DFT results

amorphous SiO2 with 4.1 OH per nm², reaction C6H4N3* + H2 → benzotriazole + H* at a full inhibitor layer of benzotriazole (bound by benzotriazole + OH* → C6H4N3* + H2O; 2.1 per nm²), 1.45 nm² cell; optB88-vdW//r2SCAN+rVV10 (remark: r2SCAN+rVV10 missed its lab check on layers' densities and losses; one patch of a glass that a learned potential made; the slab has a lower form); E_TS − E_IS, with the adsorbed state as initial state (IS): 1.69 eV; apparent activation energy relative to the separated reactants: 1.57 eV; ΔE, separated reactants → adsorbed products: 0.13 eV; ΔE, separated reactants → separated products: 1.16 eV; by-product desorption energy: 1.02 eV
Br-Si(111) surface with each top Si atom singly terminated, etch step (*Si)3SiBr + HF(g) → (*Si)3SiF + HBr(g) (HF replacing Br), in-plane cell area of 1.15 nm²; rev-vdW-DF2//r2SCAN+rVV10 (remark: r2SCAN+rVV10 missed its lab check on barriers; a higher saddle may lie on the way); E(TS) − E(adsorbed reactants): 1.59 eV; E_TS (relative to separated reactants): 1.41 eV; activation energy of the reverse reaction starting from the adsorbed products: 1.79 eV
otherwise clean Si(001)-(2×1) with a Ge top layer, reaction BH* → B* + H* (decomposition of an adsorbed fragment; the group's H moves to a surface Ge atom that is two bonds from its site) bridging the two atoms of one dimer (Ge and Ge), surface supercell of 2.36 nm²; r2SCAN+rVV10 (remark: this method missed its lab check on barriers); E_a: 1.73 eV
amorphous-phase HfO2, θ(F) = 6.7 nm⁻², ligand transfer F* + AlH(CH3)2 → H* + AlF(CH3)2, which hands H to a top Hf atom (originally bonded to 5 F and 1 O), cell area 1.19 nm²; ωB97M-V//r2SCAN+rVV10 (remark: r2SCAN+rVV10 missed its lab check on barriers; a higher saddle may lie on the way; a lower path may exist; one patch of a glass that a learned potential made; the barrier may be largely the molecule's release from another site; the surface is metastable, as it has a lower form); forward activation barrier starting from the adsorbed reactant: 1.13 eV; E_TS relative to the separated reactants: -0.79 eV; activation energy of the reverse reaction, measured from the adsorbed products: 0.72 eV; overall energy barrier, desorption included (largest energy rise from any state to any later state): 2.11 eV
hydroxylated m-ZrO2(-111) with 4.5 bridging OH/nm², reaction EtOH → OEt* + H* (by O-H scission; EtOH = ethanol), supercell area of 1.33 nm²; rev-vdW-DF2//r2SCAN+rVV10 (remark: r2SCAN+rVV10 missed its lab check on barriers; a lower path may exist; includes a rearrangement of the surface); E_TS − E_IS, with the adsorbed state as initial state (IS): 0.50 eV
β-Si3N4(0001) slab capped with 6.0 NH2/nm² and 6.0 NH/nm², etch step (*N)2(*NH)Si(OCH3) + HF(g) + H2O(g) → (*N)2(*NH)SiF + CH3OH(g) + H2O(g) (HF replacing OCH3, with H2O as the proton's relay), in-plane cell area of 1.50 nm²; rev-vdW-DF2//r2SCAN+rVV10 (remark: r2SCAN+rVV10 missed its lab check on barriers; a lower path may exist); E(TS) − E(adsorbed reactants): 1.66 eV; E_TS (relative to separated reactants): 0.40 eV; activation energy of the reverse reaction starting from the adsorbed products: 1.70 eV
amorphous Ta2O5 surface bearing 4.7 OH groups per nm², reaction Ru(dmbd)(CO)3 → Ru(dmbd)(CO)2* + CO (Ru(dmbd)(CO)3 = tricarbonyl(2,3-dimethylbutadiene)ruthenium), supercell area of 1.27 nm²; rev-vdW-DF2//r2SCAN+rVV10 (remark: r2SCAN+rVV10 missed its lab check on barriers; one patch of a glass that a learned potential made; other bonds change too; the slab has a lower form); E_TS − E_IS, with the adsorbed state as initial state (IS): 1.77 eV; apparent activation energy relative to the separated reactants: 0.80 eV
amorphous Al2O3 with 7.2 OH per nm², carrying the product of Mo(cht)(CO)3 → Mo(cht)(CO)2* + CO, reaction Mo(cht)(CO)2* + H2 → Mo(cht)(CO)2(H2) (which leaves the surface), 1.11 nm² cell; ωB97M-V//r2SCAN+rVV10 (remark: not checked against measurements; one patch of a glass that a learned potential made; the slab has a lower form); E_TS − E_IS, with the adsorbed state as initial state (IS): 0.86 eV; apparent activation energy relative to the separated reactants: 0.70 eV; ΔE, separated reactants → adsorbed products: 0.26 eV; ΔE, separated reactants → separated products: 1.35 eV; by-product desorption energy: 1.09 eV
clean (001) surface of GaAs in the c(4×4)β structure, reaction Ga(C2H5)3(g) → Ga(C2H5)2* + C2H5* (dissociative adsorption) at the two atoms of one dimer (bare As and bare As), middle dimer of the dimer group, 1.28 nm² slab cell; r2SCAN+rVV10 (remark: this method missed its lab check on barriers); surface reaction barrier from the adsorbed reactant, E_act: 1.32 eV; TS energy vs. separated reactants: 0.50 eV; reverse activation barrier E_a(rev): 2.06 eV; maximum uphill energy along the reaction pathway, from any state to any later one: 1.32 eV
a-TiO2, reaction Ti-O + HF → Ti-F + H-O of one molecule with one Ti-O bond, single 1.78 Å bond picked for low TS energy, attacked Ti 5-fold coordinated by O, leaving O 2-fold coordinated by Ti, bond angle at that O 131°; r2SCAN on r2SCAN+rVV10 geometries (remark: barely checked against measurements; a learned potential made the glass; other bonds change too; probably about 0.2 eV too low, to judge by coupled cluster on molecules; the search is unsure in glasses with a metal; includes the molecule's move from another atom, where it may react more easily; the attacked bond doesn't fully break); ΔE‡ relative to the molecule's lowest minimum beside the bond: 0.13 eV
pristine TiN(100), reaction CH3S* → CH3* + S* at a full inhibitor layer of methanethiol (bound by MeSH → CH3S* + ½ H2; 6.2 per nm²), supercell area of 1.78 nm²; RPBE//r2SCAN+rVV10 (remark: r2SCAN+rVV10 missed its lab check on layers' densities and losses); E_a: 1.99 eV
H-covered (000-1) surface of GaN, reaction GaCH3(g) + H* → GaH(CH3)* (insertion in a surface bond) at a surface N atom, three-quarters of the surface atoms H-terminated, A = 1.05 nm² per cell; ωB97M-V//r2SCAN+rVV10 (remark: not checked against measurements); surface reaction barrier from the adsorbed reactant, E_act: 1.40 eV; TS energy vs. separated reactants: 0.16 eV; reverse activation barrier E_a(rev): 1.53 eV
clean (2×4)-reconstructed (001) surface of InP with mixed dimers, reaction CBr4(g) → CBr3* + Br* (dissociative adsorption; CBr3 goes to the In atom and Br to the P atom) at the two atoms of one dimer (bare In and bare P), surface supercell of 2.77 nm²; RPBE//r2SCAN+rVV10 (remark: r2SCAN+rVV10 missed its lab check on barriers); surface reaction barrier from the adsorbed reactant, E_act: 0.46 eV; TS energy vs. separated reactants: 0.41 eV; reverse activation barrier E_a(rev): 0.95 eV
(001)-oriented SnF4 surface, ligand transfer F* + SiHCl(CH3)2 → Cl* + SiHF(CH3)2, which hands Cl to a top Sn atom (originally bonded to 6 F), cell area 1.65 nm²; ωB97M-V//r2SCAN+rVV10 (remark: r2SCAN+rVV10 missed its lab check on barriers; a higher saddle may lie on the way); forward activation barrier starting from the adsorbed reactant: 0.66 eV; E_TS relative to the separated reactants: 0.24 eV; activation energy of the reverse reaction, measured from the adsorbed products: 1.53 eV
bare Ru(0001), reaction Hf(NO3)4 → Hf(NO3)4* (between the inhibitors) at a full inhibitor layer of acetylacetone (enol) (bound by Hacac → C5H7O2* + ½ H2; 2.5 per nm²), 1.57 nm² cell; rev-vdW-DF2//r2SCAN+rVV10 (remark: not checked against measurements; the adsorbed precursor is ionized, so this holds only at about one per cell; the inhibitors move aside, over an unknown barrier; the top may be a constrained point on the way into the layer); E_TS − E_IS, with the adsorbed state as initial state (IS): 0.83 eV
Ge(001) surface with a 2×1 surface unit cell and H termination, reaction H* + H* → H2(g) (recombinative desorption) with one atom from each of two neighbouring top atoms that aren't dimerised (GeH-H and SnH-H), surface supercell of 2.56 nm²; HSE06-D3(BJ)//r2SCAN+rVV10 with a ωB97M-V cluster correction (remark: r2SCAN+rVV10 missed its lab check on barriers; a lower path may exist); E_a: 1.77 eV; reverse reaction barrier relative to the adsorbed product state: 2.00 eV
AlN(10-10), with one NH2 on each top Al and one H on each top N, reaction N-H* + Hf(NMe2)4 → N-Hf(NMe2)3* + HNMe2 (first ligand exchange), 0.93 nm² cell; r2SCAN+rVV10 (remark: this method missed its lab check on barriers; a higher saddle may lie on the way; crowded by its periodic images); surface reaction barrier from the adsorbed reactant, E_act: 0.71 eV; TS energy vs. separated reactants: -0.38 eV; reverse reaction barrier relative to the adsorbed product state: 0.82 eV; overall activation energy, largest rise from any state to a later one, with desorption included: 0.71 eV
H-covered Si(001)-2×1, with one Ga atom as the first atom's partner in its dimer, reaction H* + H* → H2(g) (recombinative desorption) at neighbouring atoms of two dimers in one row (Si-H and Si-H), no H on Ga, 2.36 nm² surface cell; rev-vdW-DF2//r2SCAN+rVV10 (remark: r2SCAN+rVV10 missed its lab check on barriers); E_a: 2.03 eV; reverse reaction barrier relative to the adsorbed product state: -0.08 eV; overall activation energy, largest rise from any state to a later one, with desorption included: 2.19 eV
clean (111) facet of Cu, reaction [C6H5N]H* + RuO4 → [C6H5N]ORuO2(OH)* at a full inhibitor layer of aniline (bound by aniline → C6H6N* + ½ H2; 5.4 per nm²), less one molecule per cell,, supercell area of 1.48 nm²; optB88-vdW//r2SCAN+rVV10 (remark: not checked against measurements; the adsorbed precursor is ionized, so this holds only at about one per cell); E_TS − E_IS, with the adsorbed state as initial state (IS): 0.91 eV
H/Si(001)-(2×1) with one subsurface C atom under the active site, reaction H(g) + H* → H2(g) (abstraction by a radical) at a surface Si atom, surface supercell of 2.36 nm²; r2SCAN+rVV10 (remark: this method missed its lab check on barriers; no saddle was found); energy barrier measured from the start of the path: 0.00 eV; overall activation energy, largest rise from any state to a later one, with desorption included: 0.03 eV
ZnO(10-10) (wurtzite, P6_3mc, clean surface), etch step CH3Cl(g) → CH3 (on 1 O) + Cl (on 2 Zn) (CH3Cl breaking its C-Cl bond), in-plane cell area of 1.34 nm²; rev-vdW-DF2//r2SCAN+rVV10 (remark: not checked against measurements); E(TS) − E(adsorbed reactants): 1.16 eV; E_TS (relative to separated reactants): 0.51 eV; backward barrier: 1.91 eV
α-AlF3(11-20), ligand transfer F* + Sn(acac)2 → acac* + SnF(acac), which hands acac to a top Al atom (originally bonded to 5 F), cell area 1.39 nm²; rev-vdW-DF2//r2SCAN+rVV10 (remark: r2SCAN+rVV10 missed its lab check on barriers; a higher saddle may lie on the way; a lower path may exist; the saddle may be that of another motion); forward activation barrier starting from the adsorbed reactant: 1.05 eV; E_TS relative to the separated reactants: -0.99 eV; reverse activation energy from an intermediate: 1.03 eV
bare W(110), reaction Al(iBu)3 → C12H26Al* + H* (by C-H scission; Al(iBu)3 = triisobutylaluminium), 1.48 nm² cell; rev-vdW-DF2//r2SCAN+rVV10 (remark: r2SCAN+rVV10 missed its lab check on barriers); E_TS − E_IS, with the adsorbed state as initial state (IS): 0.39 eV; apparent activation energy relative to the separated reactants: -2.20 eV